Rh(acac)(cod) adsorbed on Rh(111) precovered with 10.2 H per nm², 1.57 nm² cell, acac: acetylacetonate, cod: 1,5-cyclooctadiene by rev-vdW-DF2 → d$_{min}$(Rh_ads-Rh_surf) 3.08 Å, d$_{min}$(C–Rh), adsorbate C to surface Rh 2.17 Å, d$_{min}$(O–Rh), adsorbate O to surface Rh 2.08 Å, longest C-C bond length in the adsorbate 1.54 Å, r$_{max}$(Rh–O), adsorbate-internal bonds 2.11 Å, r$_{max}$(C–O), adsorbate-internal bonds 1.39 Å